Crystal & Space group & Functional & Result \\
\hline
rhombohedral Ba3 Mg1 Si8(10$\bar{1}$1) surface & R32 & r2SCAN & surface energy 0.7 J/m2 \\
In4PbBi3 & I4/mcm & r²SCAN+rVV10 & shear modulus 12 GPa; Young's modulus 32 GPa \\
tetragonal Ag1 Ga1 Te2 & I$\bar{4}$2d & a fit to the RPA's screening (on r²SCAN's bands) & inverse range of the screening 1.16 Å⁻¹ \\
orthorhombic In5 Pu1 & Cmmm & r²SCAN, for the best-conducting or the mean polarisation & energy of the lowest plasmon for the best-conducting or the mean polarisation 11.77 eV \\